- Si, Ga–B complex (Ga_Si–B_Si), charge -1, spin 1/2, about C3v symmetry, nucleus: Si with 4 Si at 2.36 Å, 6.47 Å from the atom with the most spin, mean of 3 alike: DD-PBE0 on HSE06 geometries (remark: probably depends on the cell's size) net spin on the atom (in its Voronoi cell) 0.011 electrons